Calculated properties

1. Zr₄TiCrN₆ in C2/m: r²SCAN calculated band gap 0.0 eV
2. Hf8Ru3Pd in P4/mmm: PET-OMat-S (machine-learned potential) elastic constant C44 59.65 GPa, Poisson's ratio (Hill average) 0.315, longitudinal speed of sound in a polycrystal 4.083 km/s, transverse speed of sound in a polycrystal 2.120 km/s, elastic Debye temperature 265.4 K